Calculated properties

[r2SCAN molecular dynamics] bare Ge(100) p(2x2) slab with tilted dimers, one impact of a neutral 15 eV Ar atom, incident along the normal, aimed at a point 0.1 Å from the highest Ge atom, on a line that passes 0.10 Å from Ge at the top and 1.87 Å from Ge 1.6 Å below the top, slab at 0 K (remark: the slab is thin for this impact; one trajectory, not a mean): kinetic energy of the atoms that stay (at the run's end, after 543 fs) = 2.53 eV, gain in potential energy (at the run's end, after 543 fs) = 7.68 eV, energy carried off by the damping that stands for the surrounding solid (at the run's end, after 543 fs) = 3.85 eV
[r2SCAN molecular dynamics] adsorbate-free amorphous Al2O3, one impact of a neutral 35 eV Ar atom, incident along the normal, aimed at a point 0.1 Å from the highest atom, which is O, on a line that passes 0.10 Å from O at the top and 1.49 Å from Al 0.5 Å below the top, slab at 0 K (remark: the total energy wasn't well conserved; one trajectory, not a mean; a learned potential made the glass): kinetic energy of the atoms that stay (at the run's end, after 388 fs) = 7.88 eV, gain in potential energy (at the run's end, after 388 fs) = 10.56 eV, energy carried off by the damping that stands for the surrounding solid (at the run's end, after 388 fs) = 16.63 eV
[r2SCAN molecular dynamics] free monolayer of h-BN, one impact of a neutral 25 eV Cl atom, incident along the normal, on a line that passes 0.71 Å from B at the top and 0.73 Å from N at the top, slab at 0 K (remark: an atom too slow to escape was removed all the same; one trajectory, not a mean): kinetic energy of the atoms that stay (at the run's end, after 375 fs) = 9.00 eV, gain in potential energy (at the run's end, after 375 fs) = 7.46 eV, energy carried off by the damping that stands for the surrounding solid (at the run's end, after 375 fs) = 8.69 eV
[r2SCAN molecular dynamics] clean monoclinic HfO2(-111) surface, one impact of a neutral 50 eV Ne atom, incident along the normal, on a line that passes 0.80 Å from O 1.2 Å below the top and 1.59 Å from Hf 1.2 Å below the top, slab at 0 K (remark: one trajectory, not a mean): kinetic energy of the atoms that stay (at the run's end, after 526 fs) = 10.57 eV, gain in potential energy (at the run's end, after 526 fs) = 16.30 eV, energy carried off by the damping that stands for the surrounding solid (at the run's end, after 526 fs) = 23.93 eV